Calculated properties

compound	space group	method	result
PbZrS3	No. 62	HSE06	calculated band-gap energy 1.89 eV
GeIBr	Pmmn	r²SCAN+D4	energy relative to competing phases 47 meV/atom